Calculated properties

Compound	Space group	System	Method	Remark	Voronoi spin population of the atom [electrons]
HfO₂ (hafnia)	Pca2₁, No. 29	Sr at the Hf position, charge -1, spin 1/2, about C1 symmetry, nucleus: Hf with 7 O at 2.02 to 2.24 Å, 2.08 Å from the atom with the most spin	DD-PBE0 on HSE06 geometries	this charge is never the stable one; the electron may be partly the host's own	-0.013
4H-SiC	P63mc	P on Si's site next to vanadium (V, which isn't a vacancy) on Si's site, 4H polytype, charge +1, spin 1/2, on the quasi-cubic site of Si and the quasi-cubic site of Si, about C1 symmetry, nucleus: C with 3 Si at 1.87 to 1.89 Å and 1 V at 1.95 Å, 1.95 Å from the atom with the most spin	r2SCAN on HSE06 geometries	-	-0.019